First-principles data

At the r2SCAN meta-GGA level, cubic Y2Pd6P [Fm-3m] shows an energy of formation of -0.9 eV per atom.
At the r2SCAN+rVV10 level, monoclinic La6CTe5 [C2/m] shows an energy of formation of -1.6 eV per atom.
At the r2SCAN meta-GGA level, orthorhombic LaYPtAu [Amm2] shows an energy of formation of -1.1 eV per atom.
At the r2SCAN meta-GGA level, orthorhombic Ba3Zn2Sn7 [Cmmm] shows an energy of formation of -0.4 eV per atom.
At the r2SCAN meta-GGA level, monoclinic ScNiZn11 [C2/m] shows an energy of formation of -0.2 eV per atom.
According to r2SCAN meta-GGA, orthorhombic Zr(SeO4)2 [Pnma] has an energy of formation of -1.4 eV per atom.
According to r2SCAN meta-GGA, V2Al3 [P4/m] has an energy of formation of -0.3 eV per atom.
According to r2SCAN meta-GGA, NpFeCoP2 [I-4m2] has an energy of formation of -0.9 eV per atom.
According to r2SCAN meta-GGA, Er2Rh3Ge5 [C2/c] has an energy of formation of -0.8 eV per atom.
At the r2SCAN meta-GGA level, Ti4Nb3Pt2 [P-3m1] shows an energy of formation of -0.5 eV per atom.
At the r2SCAN meta-GGA level, orthorhombic WCoNi2 [Cmcm] shows an energy of formation of 0.0 eV per atom.
According to r2SCAN meta-GGA, triclinic KHgRu2O8 [P-1] has an energy of formation of -0.9 eV per atom.
According to r2SCAN meta-GGA, orthorhombic Ca2Zn3Al [Fmmm] has an energy of formation of -0.3 eV per atom.
At the r2SCAN meta-GGA level, tetragonal Ti5NbAl2 [I4/mmm] shows an energy of formation of -0.2 eV per atom.
At the r2SCAN+U level, trigonal NaNiInCl6 [P-31c] shows an energy of formation of -1.4 eV per atom.
At the r2SCAN meta-GGA level, orthorhombic Zr3TlS [Cmcm] shows an energy of formation of -0.9 eV per atom.